DFT results

- RuO2I2⁻(g) → RuO2I(g) + I⁻(g): ωB97M-V//ωB97X-D3(BJ) (remark: not checked against measurements) dissociation energy (T = 0 K) 1.95 eV
- the gas-phase dissociation VEtCl3⁺ → VEtCl2⁺ + Cl: ωB97M-V//ωB97X-D3(BJ) (remark: not checked against measurements) dissociation energy (T = 0 K) 2.80 eV
- gas-phase dissociation CF3CH2I⁻ → CH2ICF2⁻ (as loosely held pieces) + F, parent molecule: 1,1,1-trifluoro-2-iodoethane: ωB97M-V//ωB97X-D3(BJ) (remark: not checked against measurements) dissociation energy (T = 0 K) 2.77 eV
- the gas-phase dissociation InH2(OiPr)⁻ → InH(OiPr) + H⁻: ωB97M-V//ωB97X-D3(BJ) (remark: not checked against measurements) dissociation energy (T = 0 K) 2.92 eV
- removal of one neutral chlorine atom from NiCl(OH)⁺ in vacuum to leave Ni(OH)⁺: ωB97M-V//ωB97X-D3(BJ) (remark: not checked against measurements) dissociation energy (T = 0 K) 1.63 eV
- gas-phase dissociation Co(CO)(NO)(SMe2)⁺ → Co(CO)(NO)⁺ + Me2S: ωB97M-V//ωB97X-D3(BJ) (remark: not checked against measurements; spin-contaminated) dissociation energy (T = 0 K) 1.88 eV
- the gas-phase dissociation GeBr2I⁺ → GeBrI⁺ + Br: ωB97M-V//ωB97X-D3(BJ) (remark: not checked against measurements) dissociation energy (T = 0 K) 2.80 eV
- the gas-phase dissociation InBr3(thf)⁺ → InBr3⁺ + THF, thf: tetrahydrofuran: ωB97M-V//ωB97X-D3(BJ) (remark: not checked against measurements) dissociation energy (T = 0 K) 2.04 eV
- the gas-phase dissociation GeMeI⁺ → GeMe⁺ + I: ωB97M-V//ωB97X-D3(BJ) (remark: not checked against measurements) dissociation energy (T = 0 K) 1.24 eV
- gas-phase reaction RuF4⁻ → RuF3⁻ + F: ωB97M-V//ωB97X-D3(BJ) (remark: not checked against measurements) dissociation energy (T = 0 K) 4.87 eV
- YHCl2⁻(g) → YHCl(g) + Cl⁻(g): ωB97M-V//ωB97X-D3(BJ) (remark: not checked against measurements) dissociation energy (T = 0 K) 3.02 eV
- the gas-phase dissociation Ir(iPr-amd)(CO)2⁻ → Ir(CO)2⁻ + iPr-amd, iPr-amd: N,N'-diisopropylacetamidinato: ωB97M-V//ωB97X-D3(BJ) (remark: not checked against measurements) dissociation energy (T = 0 K) 2.84 eV